DFT results

crystal & space group & system & method & remark & result \\
\hline
Ga$_3$As$_2$Sb & Imm2 & (010) facet, 12.5 Å film & PBE+D3(BJ) & - & electron affinity 4.03 eV \\
Zn$_5$S$_3$Se$_2$ & Cm & neutral Zn vacancy ($\mathrm{V_{Zn}}$) (site 5 of 5), 30-atom cell & DFT (PBE) & doubtful & total spin magnetic moment of the cell 0.331 Bohr magnetons; maximum local spin moment 0.040 Bohr magnetons \\
tantalum carbide & P6$_3$mc & (11$\bar{2}$0) facet, 3.4 Å film & DFT (PBE) & - & nearest-neighbor distance averaged over all atoms 2.015 Å; separation of the film's two opposite outermost atomic planes 1.951 Å; separation of the closest pair of atoms 1.995 Å \\
BaTeS$_2$ & P$\bar{4}$2$_1$m & (100) facet, 10.8 Å film & r2SCAN meta-GGA & - & ionization energy 5.33 eV \\
Re-Ir compound Re$_3$Ir & I4/mmm & - & r2SCAN meta-GGA & - & mean density of states in a window of roughly ±0.4 eV centred on E$_F$ 0.722 states/eV per atom \\
α-ThSi2-type lanthanum disilicide & - & (100) facet, 10.7 Å film & DFT (PBEsol) & - & specific surface energy 1.18 J/m^2 \\
BiSbTe3 & P2/m & sheet, 2 layers & DFT-LDA & - & electron affinity 4.61 eV \\
ZrSnS4 & P2/m & - & TPSS & doubtful: it includes the strain energy of another functional's geometry & E$_f$ -0.93 eV per atom \\
Pd$_2$GeSi & Pmn2$_1$ & - & DFT-LDA & - & calculated band gap 0.00 eV \\
rocksalt strontium oxide & - & (110) facet, 7.2 Å film & DFT (PBEsol) & - & nearest-neighbor distance averaged over all atoms 2.371 Å; separation of the film's two opposite outermost atomic planes 5.290 Å; separation of the closest pair of atoms 2.365 Å \\
WMoSe4 & - & neutral Mo vacancy in a sheet, 36-atom cell, from the pure elements & r2SCAN meta-GGA & doubtful: it includes the strain energy of another functional's geometry & formation energy 6.07 eV \\
KCu4S3 & P4/mmm & neutral Cu vacancy, 32-atom cell & LAK & - & mean density of states in a window of roughly ±0.4 eV centred on E$_F$ 0.556 states/eV per atom \\